Computed values

At the r2SCAN on PBEsol geometries level, randomly located tantalum vacancy defects (V_Ta) in hexagonal tantalum nitride [P-6m2] (Ta-site fraction 6%, overall site fraction 2.9/100) shows a DOS at E_F of 0.15 states/(eV atom).

According to PBEsol on rescaled r2SCAN geometries, a free-standing (110) slab, 0.68 nm thick, of cubic iridium [Fm-3m] (5 layers of atoms, upper face decorated with ordered hydrogen adatoms at an areal density of 9.5 nm⁻²) (remark: functionals differ widely on its moments) has a DOS at E_F per conductor atom of 1.63 states/(eV atom).

At the LDA on PBEsol geometries level, random substitution of rhenium by aluminum in orthorhombic Al6Re [Cmcm] (Re-site fraction 43%, overall site fraction 6.1/100) (remark: the perfect host distorts too) shows a DOS at E_F of 0.37 states/(eV atom).

According to r2SCAN on PBEsol geometries, H atoms dispersed at random in the lattice interstices of hexagonal cobalt [P63/mmc] (concentration of 6.2 per 100 lattice sites, magnetic moments initialized parallel) (remark: this functional tends to overestimate metals' moments) has a DOS at E_F of 0.69 states/(eV atom).

According to RPBE on rescaled r2SCAN geometries, a free-standing (100) slab, 1.1 nm thick, of cubic molybdenum [Im-3m] (7 layers of atoms, upper face decorated with ordered fluorine adatoms at an areal density of 10.1 nm⁻²) has a DOS at E_F per conductor atom of 0.824 states/(eV atom).

At the RPBE on rescaled r2SCAN geometries level, a free-standing (0001) slab, 2.38 nm thick, of hexagonal osmium [P63/mmc] (11 monolayers) shows a DOS at E_F of 0.733 states/(eV atom).

According to GGA-PBEsol, O atoms dispersed at random in the lattice interstices of tetragonal tungsten disilicide [I4/mmm] (c = 5.8/100 per lattice site) has a DOS at E_F of 0.12 states/(eV atom).

According to r²SCAN, a free-standing (111) slab, 0.78 nm thick, of cubic ruthenium aluminide [Pm-3m] (9-atomic-layer slab, Al termination on both surfaces, ordered H overlayer adsorbed on the upper one at a coverage of 6.5 atoms/nm²) has a DOS at E_F per conductor atom of 0.498 states/(eV atom).

According to PBEsol on rescaled r2SCAN geometries, a free-standing (111) slab, 1.86 nm thick, of cubic copper [Fm-3m] (9 monolayers) has a DOS at E_F of 0.308 states/(eV atom).

At the r²SCAN level, a free-standing (001) slab, 0.84 nm thick, of orthorhombic nickel monosilicide [Pnma] (12-atomic-layer slab, Si-terminated on both sides, unrelaxed spacing of 0.59 Å to the subsurface Ni layer, ordered H adlayer of 5.9 atoms/nm² on the top surface) shows a DOS at E_F per conductor atom of 0.377 states/(eV atom).

At the r2SCAN on PBEsol geometries level, random substitution of tantalum by aluminum in trigonal ditantalum nitride [P-3m1] (Ta-site fraction 5%, overall site fraction 3.0/100) shows a DOS at E_F of 0.36 states/(eV atom).

At the r2SCAN on PBEsol geometries level, randomly placed Os vacancies in OsSi [Pm-3m] (6.1 per 100 lattice sites, or 12% of the Os sites) shows a DOS at E_F of 0.19 states/(eV atom).

According to r2SCAN on PBEsol geometries, randomly placed Ti atoms on Ta sites in TaC [Fm-3m] (2.9 per 100 lattice sites, or 6% of the Ta sites) has a DOS at E_F of 0.29 states/(eV atom).

At the LDA on PBEsol geometries level, random substitution of molybdenum by silicon in tetragonal molybdenum disilicide [I4/mmm] (Mo-site fraction 10%, overall site fraction 3.2/100) shows a DOS at E_F of 0.24 states/(eV atom).

At the PBEsol on rescaled r2SCAN geometries level, a free-standing 0.59 nm diameter [110] nanowire of RhSi [P213] (14 atoms per repeat, as Rh7Si7) shows a DOS at E_F of 0.656 states/(eV atom).

According to GGA-PBEsol, disorder due to antisite defects in monoclinic Al8Mo3 [C2/m] (S_LRO = 0.01, versus 1 for the ordered crystal and 0 for random site occupancy) (remark: a cell changed shape, which a film might not allow) has a DOS at E_F of 0.53 states/(eV atom) and a total energy per atom referenced to the perfect lattice of 0.239 eV per atom.

At the GGA-PBEsol level, a-Al3Li (melt-and-quench method) (remark: a learned potential made the glass) shows a density of states at the Fermi energy N(E_F) of 0.37 states/(eV atom) and an energy above the Pm-3m crystal of 0.103 eV/atom.

According to r2SCAN on PBEsol geometries, disorder due to antisite defects in trigonal Pd2Al3 [P-3m1] (S_LRO = 0.00, versus 1 for the ordered crystal and 0 for random site occupancy) (remark: the lattice partly rebuilt itself on relaxing; a cell changed shape, which a film might not allow; not fully relaxed) has a DOS at E_F of 0.27 states/(eV atom) and a total energy per atom referenced to the perfect lattice of 0.246 eV per atom.

According to r²SCAN, a free-standing 1.34 nm diameter [110] nanowire of NiSi2 [Fm-3m] (41 atoms per repeat, as Ni14Si27) has a DOS at E_F of 0.207 states/(eV atom).

According to r²SCAN, a free-standing (10-10) slab, 1.12 nm thick, of hexagonal molybdenum phosphide [P-6m2] (8 atomic planes, different top and bottom terminations (top: P), ordered array of 9.7 H adatoms per nm² on the upper surface) has a DOS at E_F per conductor atom of 0.526 states/(eV atom).

At the r²SCAN level, a free-standing 0.64 nm thick (110) film of IrAl [Pm-3m] (3 atomic layers, with 7.9 F atoms/nm² adsorbed in an ordered layer on the top face) shows a DOS at E_F per conductor atom of 0.446 states/(eV atom).

At the RPBE on rescaled r2SCAN geometries level, a free-standing (112) slab, 1.09 nm thick, of tetragonal tantalum phosphide [I41md] (asymmetric slab of 10 atomic layers, Ta-terminated top surface) (remark: functionals differ widely on its moments) shows a DOS at E_F of 0.535 states/(eV atom).

According to PBEsol on rescaled r2SCAN geometries, a free-standing (110) slab, 1.35 nm thick, of cubic rhodium metal [Fm-3m] (10 monolayers) (remark: functionals differ widely on its moments) has a DOS at E_F of 1.41 states/(eV atom).

At the LDA on PBEsol geometries level, randomly placed interstitial O atoms in TiAl [P4/mmm] (2.9 per 100 lattice sites) shows a DOS at E_F of 0.85 states/(eV atom).